{"formula": "Cl-covered Ir(111) (1.0 Cl atoms per nm² on the terrace)", "case": "etch step *Ir + *Cl → IrCl(g) (the Ir is an adatom, and takes Cl from the terrace), simulation cell with a 1.02 nm² cross-section parallel to the surface", "xc": "rev-vdW-DF2//r2SCAN+rVV10", "remark": "not checked against measurements; the open-shell product is less sure; the saddle may be that of another motion", "overall barrier including desorption (largest rise from any state to a later one) [eV]": 5.25}
{"formula": "inward diffusion of Cl at the Al-terminated RuAl(100) surface", "case": "1.4 Cl atoms/nm², from its most stable site up to 2.15 Å deep to that 2.15 to 4.3 Å deep", "xc": "rev-vdW-DF2", "remark": "not checked against measurements; a host atom moved far off its site; the saddle leads to a state with a displaced host atom", "energy barrier for the entire pathway, neglecting zero-point vibrational energy [eV]": 1.31, "ΔE_ZPE (transition state minus initial state) [eV]": 0, "pre-exp. factor (300 °C) [s⁻¹]": 3.3e+12}
{"formula": "inward diffusion of B at the stepped Mo(321) surface", "case": "1.8 B atoms/nm², from its most stable site on the surface to that up to 2.15 Å deep", "xc": "RPBE on rescaled rev-vdW-DF2 geometries", "remark": "not checked against measurements", "energy barrier for the entire pathway, neglecting zero-point vibrational energy [eV]": 2.00}
{"formula": "diffusion of subsurface H toward the Si-terminated NiSi2(111) surface", "case": "2.0 × 10¹⁴ H atoms/cm², migration from the most favorable site 2.58–5.16 Å deep to the most favorable one no deeper than 2.58 Å", "xc": "rev-vdW-DF2", "remark": "not checked against measurements", "energy barrier for the entire pathway, neglecting zero-point vibrational energy [eV]": 0.27, "ΔE_ZPE (transition state minus initial state) [eV]": -0.08, "pre-exp. factor (300 °C) [s⁻¹]": 1.3e+13}
{"formula": "hydroxylated α-Al2O3(0001) surface (15.3 bridging OH nm⁻²)", "case": "reaction O-H* + O-SiH2I* → (O)2SiH2* + HI (later ligand exchange; following O-H* + SiH2I2 → O-SiH2I* + HI; the grafted Si is bonded to one O of the surface), cell cross-section 1.37 nm² parallel to the surface", "xc": "ωB97M-V//r2SCAN+rVV10", "remark": "r2SCAN+rVV10 missed its lab check on barriers; a lower path may exist; other bonds change too; the products lie above the transition state; the saddle covers only part of the step", "overall energy barrier including desorption (largest rise from any state to a later one) [eV]": 0.95}
{"formula": "Si(100)-(2×1), with one F on each dimer atom", "case": "etch step (*Si)2(*SiF)Si• + FNO(g) → (*Si)2(*SiF)SiF + NO(g) (the dangling bond taking F from FNO), 1.18 nm² cell", "xc": "r2SCAN+rVV10", "remark": "this method missed its lab check on barriers; no saddle was found; other bonds change too; semilocal DFT tends to lower or remove radicals' barriers", "overall energy barrier (largest increase from any state to a subsequent one, including desorption) [eV]": 1.13}
{"formula": "diffusion of subsurface C toward the Si-terminated CoSi2(111) surface", "case": "C coverage 2.0 nm⁻², lowest-energy subsurface site (depth ≤ 2.58 Å) → lowest-energy adsorption site", "xc": "RPBE on rescaled rev-vdW-DF2 geometries", "remark": "not checked against measurements; the thin clean slab is slightly more stable with its upper planes slid", "energy barrier for the entire pathway, neglecting zero-point vibrational energy [eV]": 0.31}
{"formula": "adsorbate-free GaN(10-10)", "case": "etch step *Ga + *NH2 + HF(g) → *Ga-F + NH3(g) (HF turning NH2 into NH3; once the site has reacted with 2 HF), computational cell spanning 0.99 nm² in the surface plane", "xc": "HSE06-D3(BJ)//r2SCAN+rVV10", "remark": "not checked against measurements; a better way to the gas may need less", "overall energy barrier (largest increase from any state to a subsequent one, including desorption) [eV]": 2.84}
{"formula": "outward diffusion of H at the Si-terminated C54-TiSi2(111) surface", "case": "axes a < b < c, 1.5 H atoms/nm², from its most stable site up to 2.15 Å deep to that on the surface", "xc": "RPBE on rescaled rev-vdW-DF2 geometries", "remark": "not checked against measurements; the clean surface is partly reconstructed", "energy barrier for the entire pathway, neglecting zero-point vibrational energy [eV]": 0.02}
{"formula": "amorphous SiO2 surface with 4.1 OH nm⁻²", "case": "etch step (*O)3Si(OH) + HF(g) + MeOH(g) → (*O)3SiF + CH3OH(g) + H2O(g) (HF replacing OH, with MeOH as the proton's relay), reactant-state bonds at one Si centre: r(Si–O) = 1.59/1.61/1.64/1.65 Å, cell area = 1.45 nm²", "xc": "rev-vdW-DF2//r2SCAN+rVV10", "remark": "r2SCAN+rVV10 missed its lab check on barriers; a better way to the gas may need less; one patch of a glass that a learned potential made; one site of one small amorphous model; the surface is metastable, as it has a lower form", "overall barrier including desorption (largest rise from any state to a later one) [eV]": 1.41}
{"formula": "slab of Ge(111) whose top-layer atoms are each capped with one H", "case": "etch step (*Ge)SiH2F + H(g) → *Ge• + SiH3F(g) (H• breaking the last Si-Ge back bond, from the Si side), computational cell spanning 1.25 nm² in the surface plane", "xc": "HSE06-D3(BJ)//r2SCAN+rVV10", "remark": "this method missed its lab check on barriers; no saddle was found; semilocal DFT tends to lower or remove radicals' barriers; the barrier from the intact adsorbed state is unknown", "overall energy barrier (largest increase from any state to a subsequent one, including desorption) [eV]": 0.29}
{"formula": "boron in-diffusion at Cu(111)", "case": "2.0 B atoms per nm², from the lowest-energy adsorption site to the lowest-energy subsurface site at depth ≤ 2.15 Å", "xc": "BEEF-vdW on rescaled rev-vdW-DF2 geometries", "remark": "not checked against measurements", "energy barrier for the entire pathway, neglecting zero-point vibrational energy [eV]": 0.22}
{"formula": "hydrogen outdiffusion at the palladium (111) surface", "case": "H coverage 1.7 nm⁻², lowest-energy subsurface site (depth ≤ 2.15 Å) → lowest-energy adsorption site", "xc": "rev-vdW-DF2", "energy barrier for the entire pathway, neglecting zero-point vibrational energy [eV]": 0.01, "ΔE_ZPE (transition state minus initial state) [eV]": 0.01, "pre-exp. factor (300 °C) [s⁻¹]": 7.9e+12}
{"formula": "inward diffusion of O at the Ni/Si-terminated NiSi(111) surface", "case": "axes b < a < c, 1.3 O atoms/nm², from its most stable site on the surface to that up to 2.15 Å deep", "xc": "RPBE on rescaled rev-vdW-DF2 geometries", "remark": "not checked against measurements; the saddle leads to a state with a displaced host atom", "energy barrier for the entire pathway, neglecting zero-point vibrational energy [eV]": 3.60}
{"formula": "hydroxylated monoclinic ZrO2(001), with 7.5 bridging OH per nm²", "case": "reaction O-H* + Hf(NEtMe)4 → O-Hf(NEtMe)3* + HNEtMe (first ligand exchange), calculated in a cell of 1.07 square nanometers", "xc": "HSE06-D3(BJ)//r2SCAN+rVV10", "remark": "r2SCAN+rVV10 missed its lab check on barriers", "overall energy barrier including desorption (largest rise from any state to a subsequent one) [eV]": 0.87}
{"formula": "nitrogen outdiffusion at the rhodium (100) surface", "case": "N coverage 1.7 nm⁻², lowest-energy subsurface site (depth ≤ 2.15 Å) → lowest-energy adsorption site", "xc": "RPBE on rescaled rev-vdW-DF2 geometries", "energy barrier for the entire pathway, neglecting zero-point vibrational energy [eV]": 0.07}
{"formula": "oxygen in-diffusion at Nb(110)", "case": "O areal density 1.6 nm⁻², from the energetically preferred site in the top 2.15 Å to that 2.15–4.3 Å below the surface", "xc": "RPBE on rescaled rev-vdW-DF2 geometries", "energy barrier for the entire pathway, neglecting zero-point vibrational energy [eV]": 0.79}
{"formula": "(2×1) phase of Cl-covered Si(001)", "case": "reaction AsH3(g) + Cl* → AsH2* + HCl(g) (exchange with a surface group; the two bonds swap partners) at a surface Ge atom next to Ge, cell cross-section 2.36 nm² parallel to the surface", "xc": "rev-vdW-DF2//r2SCAN+rVV10", "remark": "not checked against measurements; includes a rearrangement after desorption", "overall energy barrier including desorption (largest rise from any state to a later one) [eV]": 0.79}
{"formula": "inward diffusion of H at the Al-terminated γ-TiAl(110) surface", "case": "indices of the four-atom cell, 1.5 H atoms/nm², from its most stable site up to 2.15 Å deep to that 2.15 to 4.3 Å deep", "xc": "r2SCAN+rVV10 on rescaled rev-vdW-DF2 geometries", "remark": "not checked against measurements; the slab may have a lower magnetic state", "energy barrier for the entire pathway, neglecting zero-point vibrational energy [eV]": 0.50}
{"formula": "hydroxylated monoclinic HfO2(-111), with 2.3 terminal OH and 2.3 bridging OH per nm²", "case": "reaction O-H* + Hf(NMe2)4 → O-Hf(NMe2)3* + HNMe2 (first ligand exchange), 1.31 nm² cell", "xc": "ωB97M-V//r2SCAN+rVV10", "remark": "r2SCAN+rVV10 missed its lab check on barriers; includes a rearrangement after desorption", "overall energy barrier including desorption (largest rise from any state to a later one) [eV]": 0.12}
{"formula": "Cl-covered Re(0001) (1.0 Cl atoms per nm² on the terrace)", "case": "etch step *ReCl2 + *Cl → ReCl3(g) (the Re is an adatom, and takes Cl from the terrace), simulation cell with a 1.05 nm² cross-section parallel to the surface", "xc": "r2SCAN+rVV10", "remark": "not checked against measurements; a higher saddle may lie on the way; the open-shell product is less sure", "overall barrier including desorption (largest rise from any state to a later one) [eV]": 6.54}
{"formula": "outward O diffusion at the Si-terminated (112) surface of tetragonal WSi2", "case": "O coverage 1.2 nm⁻², lowest-energy subsurface site (depth ≤ 2.15 Å) → lowest-energy adsorption site", "xc": "rev-vdW-DF2", "remark": "not checked against measurements; a host atom moved far off its site", "energy barrier for the entire pathway, neglecting zero-point vibrational energy [eV]": 0.02, "ΔE_ZPE (transition state minus initial state) [eV]": -0.02, "pre-exp. factor (300 °C) [s⁻¹]": 6.6e+12}
{"formula": "oxygen in-diffusion at Ru(0001)", "case": "5.2 at./nm² of adsorbed O (3 per simulation cell), weakest-bound atom migrating from the shallower (≤ 2.15 Å) to the deeper (2.15–4.3 Å) subsurface region, most stable site in each, others as surface spectators", "xc": "r2SCAN+rVV10 on rescaled rev-vdW-DF2 geometries", "remark": "not checked against measurements", "energy barrier for the entire pathway, neglecting zero-point vibrational energy [eV]": 2.22}
{"formula": "inward diffusion of O at the Ni-terminated δ-Ni2Si(100) surface", "case": "axes b < a < c, the most weakly bound atom of an adsorbed layer of 5.7 O atoms/nm² (3 per cell), with the others left on the surface, from its most stable site up to 2.15 Å deep to that 2.15 to 4.3 Å deep", "xc": "BEEF-vdW on rescaled rev-vdW-DF2 geometries", "remark": "not checked against measurements; a whole plane shifted sideways, so it may depend on the slab's size", "energy barrier for the entire pathway, neglecting zero-point vibrational energy [eV]": 2.21}
{"formula": "bare rutile TiO2(110)", "case": "etch step *OH + *OH → *O + H2O(g) (H2O forming from OH and a neighbouring OH; once the site has reacted with 2 HF), 1.15 nm² cell", "xc": "rev-vdW-DF2//r2SCAN+rVV10", "remark": "not checked against measurements; a better way to the gas may need less; sensitive to the slab's thickness; the initial surface may have a lower form", "overall barrier including desorption (largest rise from any state to a later one) [eV]": 1.85}
{"formula": "outward diffusion of B at the ferromagnetic Co(0001) surface", "case": "2.1 × 10¹⁴ B atoms/cm², migration from the most favorable site 2.15–4.3 Å deep to the most favorable one no deeper than 2.15 Å", "xc": "rev-vdW-DF2", "remark": "not checked against measurements; a lower route may have been missed", "energy barrier for the entire pathway, neglecting zero-point vibrational energy [eV]": 1.68, "ΔE_ZPE (transition state minus initial state) [eV]": -0.03, "pre-exp. factor (300 °C) [s⁻¹]": 8.7e+12}
{"formula": "inward diffusive transport of O at the mixed Al–Ir termination of IrAl(110)", "case": "9.8 at./nm² of adsorbed O (5 per simulation cell), surface-to-subsurface migration of the weakest-bound atom between its most stable sites, final depth up to 2.15 Å, others as surface spectators", "xc": "RPBE on rescaled rev-vdW-DF2 geometries", "remark": "not checked against measurements; the saddle leads to a state with another adatom moved", "energy barrier for the entire pathway, neglecting zero-point vibrational energy [eV]": 1.97}
{"formula": "hydrogen in-diffusion at Al(111)", "case": "2.0 H atoms per nm², from the lowest-energy adsorption site to the lowest-energy subsurface site at depth ≤ 2.15 Å", "xc": "rev-vdW-DF2", "energy barrier for the entire pathway, neglecting zero-point vibrational energy [eV]": 0.55, "ΔE_ZPE (transition state minus initial state) [eV]": -0.05, "pre-exp. factor (300 °C) [s⁻¹]": 1.1e+13}
{"formula": "inward diffusion of B at the Al/Sc-terminated Al3Sc(111) surface", "case": "1.1 B atoms/nm², from its most stable site up to 2.15 Å deep to that 2.15 to 4.3 Å deep", "xc": "rev-vdW-DF2", "remark": "not checked against measurements; a host atom moved far off its site", "energy barrier for the entire pathway, neglecting zero-point vibrational energy [eV]": 1.80, "ΔE_ZPE (transition state minus initial state) [eV]": 0.01, "pre-exp. factor (300 °C) [s⁻¹]": 3.4e+12}
{"formula": "hydroxylated β-Ga2O3(010), with 5.8 terminal OH and 5.8 bridging OH per nm²", "case": "etch step *Ga + *OH + HCl(g) → *Ga-Cl + H2O(g) (HCl turning OH into H2O), 1.37 nm² cell", "xc": "HSE06-D3(BJ)//r2SCAN+rVV10", "remark": "not checked against measurements; no saddle was found", "overall energy barrier (largest increase from any state to a subsequent one, including desorption) [eV]": 0.76}
{"formula": "hydroxylated rutile SnO2(110) with terminal OH at 4.7 nm⁻² and bridging OH at 4.7 nm⁻²", "case": "reaction O-H* + SnI4 → O-SnI3* + HI (first ligand exchange), cell cross-section 1.29 nm² parallel to the surface", "xc": "r2SCAN+rVV10", "remark": "this method missed its lab check on barriers; a higher saddle may lie on the way; includes a rearrangement after desorption; no saddle was found; other bonds change too; sensitive to the slab's thickness", "overall energy barrier including desorption (largest rise from any state to a later one) [eV]": 1.13}
{"formula": "diffusion of subsurface H toward the Si-terminated IrSi(011) surface", "case": "axes b < a < c, the most weakly bound atom of an adsorbed layer of 10.2 H atoms/nm² (8 per cell), with the others left on the surface, from its most stable site 2.15 to 4.3 Å deep to that up to 2.15 Å deep", "xc": "r2SCAN+rVV10 on rescaled rev-vdW-DF2 geometries", "remark": "not checked against measurements; a whole plane shifted sideways, so it may depend on the slab's size", "energy barrier for the entire pathway, neglecting zero-point vibrational energy [eV]": 0.45}